First-principles data

r2SCAN meta-GGA run on CaGa4 (space group I4/mmm) finished: lattice constant a = 4.325 Å, unit-cell edge length c = 10.620 Å [observed: a = 4.365, c = 10.65 Å (BaAl4 type)]
r2SCAN+rVV10 run on wz-ZnO with a cation-site Mg concentration of 50%, (0001) thin film under -1% biaxial strain, one quasirandom Zn24Mg24O48 supercell (remark: not checked against measurements) finished: a = 3.215 Å, unit-cell edge c = 5.191 Å
r2SCAN meta-GGA run on Y2AlGe3 (space group Pnma), axes b < a < c finished: lattice constant a = 6.803 Å, b lattice parameter = 4.208 Å, unit-cell edge length c = 17.702 Å
DFT-LDA run on wurtzite AlN with Fe on 4.17% of the cation sites, stress-free, one quasi-random Al46Fe2N48 cell (remark: not checked against measurements) finished: a = 3.092 Å, unit-cell edge c = 4.951 Å